First-principles data

When Ba₆As₂PTe (space group P2₁/c) is calculated with r²SCAN+rVV10, the D(EF) is 0.31 per eV per atom. When Ba2Zn3Ga (space group Fmmm) is calculated with r2SCAN, the D(EF) is 0.92 per eV per atom. When FeRu₃Si₂ (space group P4/mmm) is calculated with r2SCAN, the D(EF) is 0.31 per eV per atom. When MgPtGa₄ (space group Cmcm) is calculated with r2SCAN, the D(EF) is 0.26 per eV per atom.